First-principles data

Q: What does HSE give for RuPoSe [Pca21]?
A: The theoretical band gap is 0.67 eV.

Task: estimate the r²SCAN result for Ta4W3 intermetallic [P6/mmm, no. 191].
Answer: theoretical band gap 0.00 eV

Q: What does r²SCAN give for Os2Ir3 [R-3m]?
A: The theoretical band gap is 0.00 eV.

Q: What does HSE give for Zn3Se2Cl2 [P-4m2]?
A: The theoretical band gap is 3.24 eV.

Task: estimate the HSE result for Ti4WO11 (titanium tungsten oxide) [C2/m, no. 12].
Answer: theoretical band gap 3.18 eV

Q: What does r²SCAN give for Ca7ZrTi8N16 (calcium zirconium titanium nitride) [P4mm, no. 99]?
A: The theoretical band gap is 0.00 eV.

Q: What does HSE give for Sc15Sb17S48 [P1, no. 1]?
A: The theoretical band gap is 2.01 eV.

Q: What does HSEsol give for Cs2ZnO2 [Ibam]?
A: The theoretical band gap is 3.49 eV.